Simulation summary

1. gas-phase reaction TiMeCl3 → TiMeCl2 + Cl: PBE0-D3(BJ) BDE_298 405.6 kJ/mol, ΔS_rxn at 298 K and 1 bar 152 J/(mol K)